1. amorphous InGaZnO4 (a-InGaZnO4), O atom (bonded to 1 In, 1 Ga and 1 Zn; 3.09 Å from the defect) at an O vacancy holding one H (charge +1; as H on metal; the missing O was bonded to 2 In and 2 Zn; nearest metals Zn at 1.9 Å, In at 2.0 Å, In at 2.4 Å, Zn at 2.5 Å and Zn at 3.8 Å): LAK on r²SCAN geometries (remark: such values missed their lab check; a learned potential made the glass) C_Q(¹⁷O) 4.79 MHz
2. monoclinic (P21/c) Hf0.5Zr0.5O2 with Ti on 25% of the cation sites, stress-free, one quasi-random Hf12Zr12Ti8O64 cell: r²SCAN+rVV10 (remark: not checked against measurements) smallest pseudocubic lattice constant 5.034 Å, b_pc (a_pc ≤ b_pc ≤ c_pc) 5.127 Å, long-axis lattice parameter of the pseudocubic cell 5.241 Å
3. bare (001) surface of C54-TiSi2, C atom (bonded to 3 H and C; 2.9 Å above the adsorbate-free surface's top heavy atom) of intact adsorbed acetone, 0.64 nm⁻² coverage: r²SCAN ΔSCF on r²SCAN+rVV10 geometries (remark: its lab check passed, but had no case like this; the thin slab distorts; the surface is metastable, as it has a lower form) binding energy of the C 1s photoemission line (zero at the Fermi level, calibrated using one measured line) 285.07 eV
4. Si (Fd-3m), cleavage through a sheet of Ge on Si sites in the (110) plane, 1.19 Ge per nm² or 1 per 4 primitive cells of the plane, neutral cell, cut between atomic planes 1.92 Å apart: r²SCAN unrelaxed separation energy at an opening displacement of 2.2 Å 3.655 J m-2, energy per unit area to pull the two halves far apart without relaxation 3.859 J m-2
5. amorphous HfO2 with 6.7 OH per nm², reaction O-H* + benzaldehyde → O-(benzaldehyde·H)*, 1.19 nm² cell: HSE06-D3(BJ)//r²SCAN+rVV10 (remark: not checked against measurements; one patch of a glass that a learned potential made) E(adsorbed products) − E(separated reactants) -0.84 eV
6. gaseous CoOI, name: iodooxocobalt: ωB97M-V without VV10//ωB97X-D3(BJ) μ 0.26 D
7. gas-phase reaction SeH(SH) → SeH + SH: PBE0-D3(BJ) (remark: not checked against measurements) bond-breaking enthalpy at 298 K 239.3 kJ/mol, ΔS_rxn at 298 K and 1 bar 124 J/(mol K)
8. tetragonal (P42/nmc) Hf0.5Zr0.5O2 with Sc on 3.12% of the cation sites and P on 3.12% of the cation sites, stress-free, one quasi-random Hf15Zr15ScPO64 cell: LDA (remark: the same calculation in r2SCAN+rVV10 missed its lab check; functionals disagree widely) mean static relative permittivity at constant strain 40.4, lowest principal static dielectric constant at constant strain 24.9, intermediate principal value of the clamped static dielectric tensor 47.2, maximum principal static dielectric constant, strain-clamped 49.1
9. gas-phase dissociative electron attachment e⁻ + ZnEtCl → ZnEt + Cl⁻: r²SCAN-D4//ωB97X-D3(BJ) (remark: not checked against measurements) thermodynamic threshold (T = 0 K) 1.04 eV
10. an isolated pair of neutral I and Ba atoms, lowest electronic state found, spin-unrestricted: scalar-relativistic r²SCAN ⟨S^2⟩ at 0.35 Å separation 3.76, ⟨S^2⟩ at 0.4 Å separation 0.75, ⟨S^2⟩ at 0.45 Å separation 0.75, ⟨S^2⟩ at 0.5 Å separation 0.75, ⟨S^2⟩ at 0.6 Å separation 3.76, ⟨S^2⟩ at 0.7 Å separation 0.75
11. Mn in the Σ = 5 (310) symmetric tilt boundary of fcc Cu, tilt axis [001], GB solute coverage = 1.24 atoms nm⁻²: RPBE (remark: the same calculation in r2SCAN missed its lab check) segregation energy at the most favorable segregation site, referenced to the lowest-energy bulk Cu site (negative means segregation is favorable) -0.37 eV
12. gaseous MoO(OOSi(OSiH3)3)F3: ωB97X-D3(BJ) dipole moment μ 4.20 D